We ran HSE12 on HfSn4S4Se6 [P3m1, #156] and found that its optical absorption threshold at 10 per micron is 2.721 eV, its power reflection coefficient at 589 nm is 27.11 %, its optical constant n at 589 nm is 3.172, its k (589 nm) is 0.036, its optical constant n at 193 nm is 2.727 and its k (193 nm) is 2.159.
We ran rev-vdW-DF2 on TeSe3O8 [Pm, #6] (-1% uniaxial strain parallel to [010]) and found that its optical absorption threshold at 10 per micron is 3.725 eV, its power reflection coefficient at 589 nm is 17.43 %, its optical constant n at 589 nm is 2.434, its k (589 nm) is 0.000, its optical constant n at 193 nm is 1.747 and its k (193 nm) is 1.614.
When CaLaAgSe3 [P21/m, #11] is calculated with DFT (PBEsol), the optical absorption threshold at 10 per micron is 2.326 eV, the power reflection coefficient at 589 nm is 31.02 %, the optical constant n at 589 nm is 3.488, the k (589 nm) is 0.286, the optical constant n at 193 nm is 1.836 and the k (193 nm) is 1.990.
We ran rev-vdW-DF2 on HgMoF6 [R-3m] and found that its optical absorption threshold at 10 per micron is 0.734 eV, its power reflection coefficient at 589 nm is 4.288 %, its optical constant n at 589 nm is 1.522, its k (589 nm) is 0.000, its optical constant n at 193 nm is 1.370 and its k (193 nm) is 0.718.
We ran TASK on barium bismuth niobate [I4/mmm, #139] and found that its optical absorption threshold at 10 per micron is 4.037 eV, its power reflection coefficient at 589 nm is 16.40 %, its optical constant n at 589 nm is 2.361, its k (589 nm) is 0.000, its optical constant n at 193 nm is 2.240 and its k (193 nm) is 1.580.
We ran hybrid DFT (HSE06) on AgH2OCl [Pmma, #51] (biaxial ε∥ = +1%, (001) plane) and found that its optical absorption threshold at 10 per micron is 5.192 eV, its power reflection coefficient at 589 nm is 7.947 %, its optical constant n at 589 nm is 1.785, its k (589 nm) is 0.000, its optical constant n at 193 nm is 1.920 and its k (193 nm) is 0.487.
When Sr2ZrSnO6 [P4/mmm, #123] is calculated with GW (G0W0 from HSE06), the optical absorption threshold at 10 per micron is 6.651 eV, the power reflection coefficient at 589 nm is 9.428 %, the optical constant n at 589 nm is 1.886, the k (589 nm) is 0.000, the optical constant n at 193 nm is 2.339 and the k (193 nm) is 0.127.
We ran DFT (r2SCAN) on NaAgC2N2 [R-3m] and found that its optical absorption threshold at 10 per micron is 2.971 eV, its power reflection coefficient at 589 nm is 10.55 %, its optical constant n at 589 nm is 1.962, its k (589 nm) is 0.000, its optical constant n at 193 nm is 1.717 and its k (193 nm) is 0.408.
We ran hybrid DFT (HSE06) on CsRbLa2O4 [P-6m2] (-2% uniaxial strain along [1-100]) and found that its optical absorption threshold at 10 per micron is 5.578 eV, its power reflection coefficient at 589 nm is 9.415 %, its optical constant n at 589 nm is 1.885, its k (589 nm) is 0.000, its optical constant n at 193 nm is 2.272 and its k (193 nm) is 0.334.
We ran DFT (r2SCAN) on cubic perovskite lead metastannate [Pm-3m, #221] and found that its optical absorption threshold at 10 per micron is 3.951 eV, its power reflection coefficient at 589 nm is 17.59 %, its optical constant n at 589 nm is 2.445, its k (589 nm) is 0.000, its optical constant n at 193 nm is 2.166 and its k (193 nm) is 1.843.
We ran HSEsol on Pb3SeTe2 [I4/mmm, #139] and found that its optical absorption threshold at 10 per micron is 1.552 eV, its power reflection coefficient at 589 nm is 60.18 %, its optical constant n at 589 nm is 6.556, its k (589 nm) is 2.960, its optical constant n at 193 nm is 1.254 and its k (193 nm) is 1.187.
We ran GW (G0W0 from r²SCAN) on InBiSi2O7 [C2, #5] and found that its optical absorption threshold at 10 per micron is 6.015 eV, its power reflection coefficient at 589 nm is 8.687 %, its optical constant n at 589 nm is 1.836, its k (589 nm) is 0.000, its optical constant n at 193 nm is 2.317 and its k (193 nm) is 0.497.